Calculated properties

Sn4TiSe8Te2 (space group P3m1); PET-MAD-S 1.6 (machine-learned potential) (remark: doubtful: it includes the strain energy of another functional's geometry); enthalpy of formation -0.49 eV/atom